DFT results

- gas-phase reaction HfCpCl3 + HOSiH2OSiH2OH → Hf(OSiH2OSiH2OH)Cl3 + CpH, path: direct proton transfer from the second OH; second reactant: a molecular model of a pair of neighbouring silanols; surface modeled: silica: transition-state theory with Eckart tunneling on PBE0-D3(BJ)//ωB97X-D3(BJ) (remark: not checked against measurements) decadic logarithm of the reaction rate constant in cm³ per molecule per second at 100 °C in the high-pressure limit -20.9, decadic logarithm of the reaction rate constant in cm³ per molecule per second at 200 °C in the high-pressure limit -20.3, decadic logarithm of the reaction rate constant in cm³ per molecule per second at 300 °C in the high-pressure limit -19.9, decadic logarithm of the reaction rate constant in cm³ per molecule per second at 400 °C in the high-pressure limit -19.5
- gas-phase reaction between SiH2Cl2 and CF3 yielding SiHCl2 and CHF3 by abstraction: transition-state theory with Eckart tunneling on PW6B95-D3(BJ)//ωB97X-D3(BJ) decadic logarithm of the reaction rate constant in cm³ per molecule per second at 100 °C in the high-pressure limit -15.0, decadic logarithm of the reaction rate constant in cm³ per molecule per second at 200 °C in the high-pressure limit -14.6, decadic logarithm of the reaction rate constant in cm³ per molecule per second at 300 °C in the high-pressure limit -14.3, decadic logarithm of the reaction rate constant in cm³ per molecule per second at 400 °C in the high-pressure limit -14.1
- gas-phase abstraction Ru(Me-amd)2(CO)2 + H → Ru(CH3NC(CH3)NCH2)(Me-amd)(CO)2 + H2, Me-amd: N,N'-dimethylacetamidinate: transition-state theory with Eckart tunneling on PBE0-D3(BJ)//ωB97X-D3(BJ) (remark: not checked against measurements) decadic logarithm of the reaction rate constant in cm³ per molecule per second at 100 °C in the high-pressure limit -10.6, decadic logarithm of the reaction rate constant in cm³ per molecule per second at 200 °C in the high-pressure limit -10.7, decadic logarithm of the reaction rate constant in cm³ per molecule per second at 300 °C in the high-pressure limit -10.7, decadic logarithm of the reaction rate constant in cm³ per molecule per second at 400 °C in the high-pressure limit -10.7
- vapor-phase conversion of Ir(acac)(CO)2 into IrH(CH3O)(acac)(CO)2 by oxidative addition of CH3OH, acac: acetylacetonate: transition-state theory with Eckart tunneling on ωB97M-V//ωB97X-D3(BJ) (remark: this method missed its lab check on rates; may be far slower at low pressure) decadic logarithm of the reaction rate constant in cm³ per molecule per second at 100 °C in the high-pressure limit -37.7, decadic logarithm of the reaction rate constant in cm³ per molecule per second at 200 °C in the high-pressure limit -32.9, decadic logarithm of the reaction rate constant in cm³ per molecule per second at 300 °C in the high-pressure limit -29.6, decadic logarithm of the reaction rate constant in cm³ per molecule per second at 400 °C in the high-pressure limit -27.3
- homogeneous gas reaction in which Ru(CO)3 oxidatively adds CH4 to afford RuH(CH3)(CO)3: transition-state theory with Eckart tunneling on PBE0-D3(BJ)//ωB97X-D3(BJ) (remark: the same calculation in ωB97M-V missed its lab check on rates; part of the path wasn't followed, so the barrier may be higher; overstated, as the saddle lies below the reactants; may be far slower at low pressure) decadic logarithm of the reaction rate constant in cm³ per molecule per second at 100 °C in the high-pressure limit -13.0, decadic logarithm of the reaction rate constant in cm³ per molecule per second at 200 °C in the high-pressure limit -13.0, decadic logarithm of the reaction rate constant in cm³ per molecule per second at 300 °C in the high-pressure limit -13.0, decadic logarithm of the reaction rate constant in cm³ per molecule per second at 400 °C in the high-pressure limit -12.9
- gas-phase formation of TiHBr3 and SiBr(CH3)3 from TiBr4 and SiH(CH3)3 via ligand exchange: transition-state theory with Eckart tunneling on ωB97M-V//ωB97X-D3(BJ) (remark: not checked against measurements) decadic logarithm of the reaction rate constant in cm³ per molecule per second at 100 °C in the high-pressure limit -27.7, decadic logarithm of the reaction rate constant in cm³ per molecule per second at 200 °C in the high-pressure limit -25.0, decadic logarithm of the reaction rate constant in cm³ per molecule per second at 300 °C in the high-pressure limit -23.1, decadic logarithm of the reaction rate constant in cm³ per molecule per second at 400 °C in the high-pressure limit -21.8
- gas-phase reaction Al(CH3)3 + cyclo[NHSiH2NHSiH2] → Al(NHSiH2NHSiH2CH3)(CH3)2, second reactant: a molecular model of a silazane ring of two Si; surface modeled: silicon nitride: transition-state theory with Eckart tunneling on CCSD(T)//ωB97X-D3(BJ) (remark: not checked against measurements; a structure keeps a stray imaginary mode; overstated, as the saddle lies below the reactants) decadic logarithm of the reaction rate constant in cm³ per molecule per second at 100 °C in the high-pressure limit -12.7, decadic logarithm of the reaction rate constant in cm³ per molecule per second at 200 °C in the high-pressure limit -13.3, decadic logarithm of the reaction rate constant in cm³ per molecule per second at 300 °C in the high-pressure limit -13.6, decadic logarithm of the reaction rate constant in cm³ per molecule per second at 400 °C in the high-pressure limit -13.8
- gas-phase silylation MoH2Cp2 + SiH2Cl2 → MoH(SiHCl2)Cp2 + H2: transition-state theory with Eckart tunneling on r2SCAN-D4//ωB97X-D3(BJ) (remark: not checked against measurements) decadic logarithm of the reaction rate constant in cm³ per molecule per second at 100 °C in the high-pressure limit -35.7, decadic logarithm of the reaction rate constant in cm³ per molecule per second at 200 °C in the high-pressure limit -31.1, decadic logarithm of the reaction rate constant in cm³ per molecule per second at 300 °C in the high-pressure limit -28.0, decadic logarithm of the reaction rate constant in cm³ per molecule per second at 400 °C in the high-pressure limit -25.8
- gas-phase proton-transfer reaction HfI4 + N2H4 → Hf(NH2NH)I3 + HI: transition-state theory with Eckart tunneling on ωB97M-V//ωB97X-D3(BJ) (remark: this method missed its lab check on rates) decadic logarithm of the reaction rate constant in cm³ per molecule per second at 100 °C in the high-pressure limit -13.0, decadic logarithm of the reaction rate constant in cm³ per molecule per second at 200 °C in the high-pressure limit -13.1, decadic logarithm of the reaction rate constant in cm³ per molecule per second at 300 °C in the high-pressure limit -13.2, decadic logarithm of the reaction rate constant in cm³ per molecule per second at 400 °C in the high-pressure limit -13.2
- the gas-phase reaction Al(CH3CH(CH3)O)(CH3)2 + Si(NH2)4 → Al(CH3CH(CH3)O)(CH3)(NH2) + Si(CH3)(NH2)3, second reactant: a molecular model of an amino group; surface modeled: silicon nitride: transition-state theory with Eckart tunneling on PW6B95-D3(BJ)//ωB97X-D3(BJ) (remark: not checked against measurements; the pair has a much lower bound form, so the molecule may stay on the site instead; another of the model's groups binds in the highest saddle, which may lie too low) decadic logarithm of the reaction rate constant in cm³ per molecule per second at 100 °C in the high-pressure limit -20.9, decadic logarithm of the reaction rate constant in cm³ per molecule per second at 200 °C in the high-pressure limit -20.2, decadic logarithm of the reaction rate constant in cm³ per molecule per second at 300 °C in the high-pressure limit -19.7, decadic logarithm of the reaction rate constant in cm³ per molecule per second at 400 °C in the high-pressure limit -19.4
- gas-phase formation of IrClF5 and TiCl3F from IrF6 and TiCl4 via ligand exchange: transition-state theory with Eckart tunneling on PW6B95-D3(BJ)//ωB97X-D3(BJ) (remark: not checked against measurements; strong spin-orbit coupling is left out) decadic logarithm of the reaction rate constant in cm³ per molecule per second at 100 °C in the high-pressure limit -23.6, decadic logarithm of the reaction rate constant in cm³ per molecule per second at 200 °C in the high-pressure limit -21.4, decadic logarithm of the reaction rate constant in cm³ per molecule per second at 300 °C in the high-pressure limit -20.0, decadic logarithm of the reaction rate constant in cm³ per molecule per second at 400 °C in the high-pressure limit -19.0
- gas-phase ligand exchange WH2Cp2 + SiH2Cl2 → WHCp2Cl + SiH3Cl: transition-state theory with Eckart tunneling on PBE0-D3(BJ)//ωB97X-D3(BJ) (remark: not checked against measurements) decadic logarithm of the reaction rate constant in cm³ per molecule per second at 100 °C in the high-pressure limit -33.5, decadic logarithm of the reaction rate constant in cm³ per molecule per second at 200 °C in the high-pressure limit -29.5, decadic logarithm of the reaction rate constant in cm³ per molecule per second at 300 °C in the high-pressure limit -26.8, decadic logarithm of the reaction rate constant in cm³ per molecule per second at 400 °C in the high-pressure limit -25.0
- gas-phase formation of Ti(C2H5)Cl3 and Al(C2H5)2Cl from TiCl4 and Al(C2H5)3 via ligand exchange: transition-state theory with Eckart tunneling on ωB97M-V//ωB97X-D3(BJ) (remark: not checked against measurements; overstated, as the saddle lies below the reactants) decadic logarithm of the reaction rate constant in cm³ per molecule per second at 100 °C in the high-pressure limit -13.3, decadic logarithm of the reaction rate constant in cm³ per molecule per second at 200 °C in the high-pressure limit -13.7, decadic logarithm of the reaction rate constant in cm³ per molecule per second at 300 °C in the high-pressure limit -14.0, decadic logarithm of the reaction rate constant in cm³ per molecule per second at 400 °C in the high-pressure limit -14.1
- gas-phase formation of MoHCl3 and SiH3SiH2Cl from MoCl4 and Si2H6 via ligand exchange: transition-state theory with Eckart tunneling on PW6B95-D3(BJ)//ωB97X-D3(BJ) (remark: not checked against measurements) decadic logarithm of the reaction rate constant in cm³ per molecule per second at 100 °C in the high-pressure limit -26.0, decadic logarithm of the reaction rate constant in cm³ per molecule per second at 200 °C in the high-pressure limit -23.4, decadic logarithm of the reaction rate constant in cm³ per molecule per second at 300 °C in the high-pressure limit -21.7, decadic logarithm of the reaction rate constant in cm³ per molecule per second at 400 °C in the high-pressure limit -20.5
- gas-phase proton-transfer reaction HfF4 + HCOOH → Hf(HCOO)F3 + HF: transition-state theory with Eckart tunneling on r2SCAN-D4//ωB97X-D3(BJ) (remark: the same calculation in ωB97M-V missed its lab check on rates; overstated, as the saddle lies below the reactants) decadic logarithm of the reaction rate constant in cm³ per molecule per second at 100 °C in the high-pressure limit -12.0, decadic logarithm of the reaction rate constant in cm³ per molecule per second at 200 °C in the high-pressure limit -12.2, decadic logarithm of the reaction rate constant in cm³ per molecule per second at 300 °C in the high-pressure limit -12.4, decadic logarithm of the reaction rate constant in cm³ per molecule per second at 400 °C in the high-pressure limit -12.6
- gas-phase reaction between TiCl4 and CH3 yielding TiCl3 and CH3Cl by abstraction: transition-state theory with Eckart tunneling on PBE0-D3(BJ)//ωB97X-D3(BJ) (remark: not checked against measurements) decadic logarithm of the reaction rate constant in cm³ per molecule per second at 100 °C in the high-pressure limit -15.4, decadic logarithm of the reaction rate constant in cm³ per molecule per second at 200 °C in the high-pressure limit -14.6, decadic logarithm of the reaction rate constant in cm³ per molecule per second at 300 °C in the high-pressure limit -14.0, decadic logarithm of the reaction rate constant in cm³ per molecule per second at 400 °C in the high-pressure limit -13.6
- gas-phase abstraction reaction of H atoms with SiHCl3 to give SiCl3 and H2: transition-state theory with Eckart tunneling on PW6B95-D3(BJ)//ωB97X-D3(BJ) decadic logarithm of the reaction rate constant in cm³ per molecule per second at 100 °C in the high-pressure limit -11.3, decadic logarithm of the reaction rate constant in cm³ per molecule per second at 200 °C in the high-pressure limit -11.1, decadic logarithm of the reaction rate constant in cm³ per molecule per second at 300 °C in the high-pressure limit -10.9, decadic logarithm of the reaction rate constant in cm³ per molecule per second at 400 °C in the high-pressure limit -10.8
- the gas-phase oxidative addition Fe(CO)4 + H2 → FeH2(CO)4: transition-state theory with Eckart tunneling on CCSD(T)//ωB97X-D3(BJ) (remark: the same calculation in ωB97M-V missed its lab check on rates; in ωB97M-V at 300 °C it's limited by collisions, so only an upper bound; needs a change of spin, so may be far slower; overstated, as the saddle lies below the reactants; may be far slower at low pressure; its basis overbinds saddles with such heavy atoms, so the barrier is probably too low) log10 of the high-pressure-limit rate constant (cm³ molecule⁻¹ s⁻¹) for the singlet pathway at 100 °C -8.8, log10 of the high-pressure-limit rate constant (cm³ molecule⁻¹ s⁻¹) for the singlet pathway at 200 °C -8.8, log10 of the high-pressure-limit rate constant (cm³ molecule⁻¹ s⁻¹) for the singlet pathway at 300 °C -8.7, log10 of the high-pressure-limit rate constant (cm³ molecule⁻¹ s⁻¹) for the singlet pathway at 400 °C -8.7
- RuO4 + SiH2Cl2 → RuO3(SiH2ClO)Cl (addition, gas phase): transition-state theory with Eckart tunneling on r2SCAN-D4//ωB97X-D3(BJ) (remark: not checked against measurements; may be far slower at low pressure) decadic logarithm of the reaction rate constant in cm³ per molecule per second at 100 °C in the high-pressure limit -28.3, decadic logarithm of the reaction rate constant in cm³ per molecule per second at 200 °C in the high-pressure limit -25.2, decadic logarithm of the reaction rate constant in cm³ per molecule per second at 300 °C in the high-pressure limit -23.2, decadic logarithm of the reaction rate constant in cm³ per molecule per second at 400 °C in the high-pressure limit -21.8
- gas-phase reaction Si(CH3)3(NHSi(CH3)3) + HOSiH2OSiH2OH → Si(CH3)3(OSiH2OSiH2OH) + Si(CH3)3(NH2), path: proton relay through the neighboring OH; second reactant: a molecular model of a pair of neighbouring silanols; surface modeled: silica: transition-state theory with Eckart tunneling on PW6B95-D3(BJ)//ωB97X-D3(BJ) (remark: not checked against measurements; the direct proton transfer may be lower; part of the path wasn't followed, so the barrier may be higher) decadic logarithm of the reaction rate constant in cm³ per molecule per second at 100 °C in the high-pressure limit -26.8, decadic logarithm of the reaction rate constant in cm³ per molecule per second at 200 °C in the high-pressure limit -25.0, decadic logarithm of the reaction rate constant in cm³ per molecule per second at 300 °C in the high-pressure limit -23.8, decadic logarithm of the reaction rate constant in cm³ per molecule per second at 400 °C in the high-pressure limit -23.0
- homogeneous gas reaction in which PtCl2(CO) oxidatively adds SiH2Cl2 to afford Pt(SiH2Cl)Cl3(CO): transition-state theory with Eckart tunneling on PW6B95-D3(BJ)//ωB97X-D3(BJ) (remark: the same calculation in ωB97M-V missed its lab check on rates; part of the path wasn't followed, so the barrier may be higher; overstated, as the saddle lies below the reactants; may be far slower at low pressure) decadic logarithm of the reaction rate constant in cm³ per molecule per second at 100 °C in the high-pressure limit -12.5, decadic logarithm of the reaction rate constant in cm³ per molecule per second at 200 °C in the high-pressure limit -13.2, decadic logarithm of the reaction rate constant in cm³ per molecule per second at 300 °C in the high-pressure limit -13.5, decadic logarithm of the reaction rate constant in cm³ per molecule per second at 400 °C in the high-pressure limit -13.8
- homogeneous gas-phase Nb((CH3)3CN)(N(CH3)2)3 + SiH4 reaction producing Nb((CH3)3CNH)(N(CH3)2)3(SiH3): transition-state theory with Eckart tunneling on r2SCAN-D4//ωB97X-D3(BJ) (remark: not checked against measurements; may be far slower at low pressure) decadic logarithm of the reaction rate constant in cm³ per molecule per second at 100 °C in the high-pressure limit -27.3, decadic logarithm of the reaction rate constant in cm³ per molecule per second at 200 °C in the high-pressure limit -24.4, decadic logarithm of the reaction rate constant in cm³ per molecule per second at 300 °C in the high-pressure limit -22.3, decadic logarithm of the reaction rate constant in cm³ per molecule per second at 400 °C in the high-pressure limit -20.8
- gas-phase proton-transfer reaction NbCl5 + CH3OH → Nb(CH3O)Cl4 + HCl: transition-state theory with Eckart tunneling on PBE0-D3(BJ)//ωB97X-D3(BJ) (remark: the same calculation in ωB97M-V missed its lab check on rates) decadic logarithm of the reaction rate constant in cm³ per molecule per second at 100 °C in the high-pressure limit -13.6, decadic logarithm of the reaction rate constant in cm³ per molecule per second at 200 °C in the high-pressure limit -13.6, decadic logarithm of the reaction rate constant in cm³ per molecule per second at 300 °C in the high-pressure limit -13.6, decadic logarithm of the reaction rate constant in cm³ per molecule per second at 400 °C in the high-pressure limit -13.6
- MoO2Br2 + SiH2Cl2 → MoO(SiH2ClO)Br2Cl (addition, gas phase): transition-state theory with Eckart tunneling on CCSD(T)//ωB97X-D3(BJ) (remark: not checked against measurements; may be far slower at low pressure; its basis overbinds saddles with such heavy atoms, so the barrier is probably too low) decadic logarithm of the reaction rate constant in cm³ per molecule per second at 100 °C in the high-pressure limit -27.4, decadic logarithm of the reaction rate constant in cm³ per molecule per second at 200 °C in the high-pressure limit -24.8, decadic logarithm of the reaction rate constant in cm³ per molecule per second at 300 °C in the high-pressure limit -23.2, decadic logarithm of the reaction rate constant in cm³ per molecule per second at 400 °C in the high-pressure limit -22.0
- gas-phase oxidative addition MoCp(CO)(NO) + H2 → MoH2Cp(CO)(NO): transition-state theory with Eckart tunneling on ωB97M-V//ωB97X-D3(BJ) (ωB97X-V for some structures) (remark: this method missed its lab check on rates; needs a change of spin, so may be far slower; may be far slower at low pressure; the pair may be trapped as a complex; a path in another spin may be far faster) log10 of the rate constant in cm³ molecule⁻¹ s⁻¹ (100 °C, quintet path, high-pressure limit) -33.7, log10 of the rate constant in cm³ molecule⁻¹ s⁻¹ (200 °C, quintet path, high-pressure limit) -28.8, log10 of the rate constant in cm³ molecule⁻¹ s⁻¹ (300 °C, quintet path, high-pressure limit) -25.6, log10 of the rate constant in cm³ molecule⁻¹ s⁻¹ (400 °C, quintet path, high-pressure limit) -23.3
- gas-phase formation of SiHCl2CH2CH3 and Al(C2H5)2Cl from SiHCl3 and Al(C2H5)3 via ligand exchange: transition-state theory with Eckart tunneling on PW6B95-D3(BJ)//ωB97X-D3(BJ) (remark: not checked against measurements) decadic logarithm of the reaction rate constant in cm³ per molecule per second at 100 °C in the high-pressure limit -22.5, decadic logarithm of the reaction rate constant in cm³ per molecule per second at 200 °C in the high-pressure limit -21.1, decadic logarithm of the reaction rate constant in cm³ per molecule per second at 300 °C in the high-pressure limit -20.2, decadic logarithm of the reaction rate constant in cm³ per molecule per second at 400 °C in the high-pressure limit -19.5
- gas-phase reaction between TaF5 and CH3 yielding TaF4 and CH3F by abstraction: transition-state theory with Eckart tunneling on ωB97M-V//ωB97X-D3(BJ) (remark: not checked against measurements; strong spin-orbit coupling is left out) decadic logarithm of the reaction rate constant in cm³ per molecule per second at 100 °C in the high-pressure limit -33.0, decadic logarithm of the reaction rate constant in cm³ per molecule per second at 200 °C in the high-pressure limit -28.6, decadic logarithm of the reaction rate constant in cm³ per molecule per second at 300 °C in the high-pressure limit -25.7, decadic logarithm of the reaction rate constant in cm³ per molecule per second at 400 °C in the high-pressure limit -23.6
- gas-phase proton-transfer reaction RuCl4 + CH3OH → Ru(CH3O)Cl3 + HCl: transition-state theory with Eckart tunneling on r2SCAN-D4//ωB97X-D3(BJ) (remark: the same calculation in ωB97M-V missed its lab check on rates; a ground state's spin is unsure) decadic logarithm of the reaction rate constant in cm³ per molecule per second at 100 °C in the high-pressure limit -15.2, decadic logarithm of the reaction rate constant in cm³ per molecule per second at 200 °C in the high-pressure limit -14.8, decadic logarithm of the reaction rate constant in cm³ per molecule per second at 300 °C in the high-pressure limit -14.5, decadic logarithm of the reaction rate constant in cm³ per molecule per second at 400 °C in the high-pressure limit -14.3
- the gas-phase abstraction CuI + SiH3 → Cu + SiH3I: transition-state theory with Eckart tunneling on PW6B95-D3(BJ)//ωB97X-D3(BJ) (remark: not checked against measurements; overstated, as the saddle lies below the reactants) decadic logarithm of the reaction rate constant in cm³ per molecule per second at 100 °C in the high-pressure limit -9.4, decadic logarithm of the reaction rate constant in cm³ per molecule per second at 200 °C in the high-pressure limit -9.3, decadic logarithm of the reaction rate constant in cm³ per molecule per second at 300 °C in the high-pressure limit -9.3, decadic logarithm of the reaction rate constant in cm³ per molecule per second at 400 °C in the high-pressure limit -9.4
- gas-phase reaction MoOCl4 + cyclo[CH2SiH2CH2SiH2] → MoO(CH2SiH2CH2SiH2Cl)Cl3, second reactant: a molecular model of a carbosilane ring of two Si; surface modeled: a low-k organosilicate: transition-state theory with Eckart tunneling on PW6B95-D3(BJ)//ωB97X-D3(BJ) (ωB97X-V for some structures) (remark: not checked against measurements) decadic logarithm of the reaction rate constant in cm³ per molecule per second at 100 °C in the high-pressure limit -29.2, decadic logarithm of the reaction rate constant in cm³ per molecule per second at 200 °C in the high-pressure limit -26.2, decadic logarithm of the reaction rate constant in cm³ per molecule per second at 300 °C in the high-pressure limit -24.2, decadic logarithm of the reaction rate constant in cm³ per molecule per second at 400 °C in the high-pressure limit -22.8
- Ir(acac)(CO) + CH3CH2I → Ir(C2H5)(acac)I(CO) (gas-phase oxidative addition), acac: acetylacetonate: transition-state theory with Eckart tunneling on PBE0-D3(BJ)//ωB97X-D3(BJ) (remark: the same calculation in ωB97M-V missed its lab check on rates; overstated, as the saddle lies below the reactants; may be far slower at low pressure; backside and radical paths weren't searched) decadic logarithm of the reaction rate constant in cm³ per molecule per second at 100 °C in the high-pressure limit -9.7, decadic logarithm of the reaction rate constant in cm³ per molecule per second at 200 °C in the high-pressure limit -9.7, decadic logarithm of the reaction rate constant in cm³ per molecule per second at 300 °C in the high-pressure limit -10.1, decadic logarithm of the reaction rate constant in cm³ per molecule per second at 400 °C in the high-pressure limit -10.8
- gas-phase abstraction WH2Cp2 + Cl → WHCp2 + HCl: transition-state theory with Eckart tunneling on PW6B95-D3(BJ)//ωB97X-D3(BJ) (remark: not checked against measurements; in ωB97M-V at 300 °C it's limited by collisions, so only an upper bound; overstated, as the saddle lies below the reactants; strong spin-orbit coupling is left out) decadic logarithm of the reaction rate constant in cm³ per molecule per second at 100 °C in the high-pressure limit -9.4, decadic logarithm of the reaction rate constant in cm³ per molecule per second at 200 °C in the high-pressure limit -9.4, decadic logarithm of the reaction rate constant in cm³ per molecule per second at 300 °C in the high-pressure limit -9.3, decadic logarithm of the reaction rate constant in cm³ per molecule per second at 400 °C in the high-pressure limit -9.3